Computed values

| Formula | Symmetry | Case | Functional | Remark | Result |
|---|---|---|---|---|---|
| monoclinic Tm2OS2 | P21/c | (100) facet, terminated by S over Tm, from the bulk band edges | r²SCAN | 4f levels left out | ionization potential 5.4 eV |
| triclinic Mo2MnF12 | P-1 | (001) facet, terminated by F over F and F | r2SCAN+U+rVV10 | - | surface energy 0.1 J/m² |
| orthorhombic MnCr2Mo3B4 | Amm2 | (011) facet, terminated by Cr over B, Mo and Mn | r²SCAN | - | work function 4.1 eV |
| hexagonal La3Ba2Si3O12F | P63/m | - | r²SCAN | - | volume 15 Å³ per atom |
| orthorhombic TaBiO4 | - | bismuth-on-tantalum antisite defect, at the defect's most favorable μ limit | r2SCAN with HSE06 band edges | further charges may be stable | formation energy with Fermi level at valence band top (charge +2) 0.62 eV; formation energy with Fermi level at valence band top (charge 0) 1.20 eV; formation energy with Fermi level at valence band top (charge -1) 3.65 eV; formation energy with Fermi level at valence band top (charge -2) 5.79 eV |
| Si | - | oxygen interstitial next to nitrogen on a lattice site | HSE | - | binding energy (positive if they attract) (N_Si(+1) + O_i(0) → N_Si–O_i(+1)) 0.79 eV; binding energy (positive if they attract) (N_Si(0) + O_i(0) → N_Si–O_i(0)) 0.95 eV; binding energy (positive if they attract) (N_Si(-1) + O_i(0) → N_Si–O_i(-1)) 0.91 eV |
| cerussite (PbCO3) | Pnma | interstitial Cu | r2SCAN with HSE06 band edges | - | zero phonon line (electron capture at charge +2) 3.16 eV; relaxation energy (electron capture at charge +2) 1.58 eV; emission peak if radiative (electron capture at charge +2) 1.57 eV; emission width at 300 K (electron capture at charge +2) 0.80 eV |
| K6Na3GaSb4 | P63/mmc | Ga vacancy, in the growth that favours it most | r2SCAN+rVV10 with HSE06 band edges | further charges may be stable | formation energy with Fermi level in mid gap 0.88 eV |
| trigonal Cd2SeS | P3m1 | nitrogen on the sulfur site, at the defect's most favorable μ limit | r2SCAN+rVV10 with HSE06 band edges | - | formation energy with Fermi level in mid gap 2.96 eV |
| defect chalcopyrite Al2CdTe4 | - | nitrogen on the tellurium site | r2SCAN+rVV10 with HSE06 band edges | further charges may be stable | zero phonon line (electron capture at charge 0) 2.05 eV; relaxation energy (electron capture at charge 0) 0.44 eV; mean phonon energy (electron capture at charge 0) 20 meV; lower bound on the Huang Rhys factor (electron capture at charge 0) 21.7; classical barrier to nonradiative capture (electron capture at charge 0) 1.48 eV; emission peak if radiative (electron capture at charge 0) 1.61 eV |
| trigonal HfLi2F6 | P-31m | magnesium on the lithium site, at the defect's most favorable μ limit | r2SCAN with HSE06 band edges | further charges may be stable | formation energy with Fermi level in mid gap -2.01 eV |
| tetragonal Zn2SrGe2 | I4/mmm | (101) facet, terminated by Zn over Ge | r²SCAN | - | work function 4.5 eV |
| zinc blende SiGe | - | missing silicon atom next to a missing silicon atom, ordered arrangement of the alloy atoms | HSE | v_Si–v_Si(+1) can rearrange into a lower defect; v_Si–v_Si can rearrange into a lower defect | binding energy (positive if they attract) (v_Si(0) + v_Si(+1) → v_Si–v_Si(+1)) 0.88 eV |
| Sc8C4N | R-3m | dilute O solute on N's site | r²SCAN | - | heat of solution at saturation -0.11 eV; change of volume -1.1 Å³ per solute atom |
| tetragonal Rh2PuSi2 | I4/mmm | (103) facet, terminated by Rh over Si | r²SCAN | - | work function 3.8 eV |
| WMoSe4 | P-6m2 | Se on Mo's site | r2SCAN+rVV10 with HSE06 band edges | further charges may be stable | unpaired electrons (charge 0) 0.00; unpaired electrons (charge -1) 1; unpaired electrons (charge -2) 0.00 |